Calculated properties

RuNiSi in P4/nmm
functional: PBEsol
DOS within ~0.2 eV of EF: 1.114 states/eV per atom
spin polarisation near the Fermi level: -22.42 %
maximum site-projected spin moment: 0.552 μ_B

Zr3Fe2Co in P4/mmm
functional: PBEsol
D_calc: 8.015 g/cc
average distance from each atom to its closest neighbor: 2.705 angstrom
unit-cell parameter a: 3.134 angstrom
unit-cell parameter c: 9.371 angstrom
mean distance d_avg of the 8 nearest atoms from the Co site: 2.714 angstrom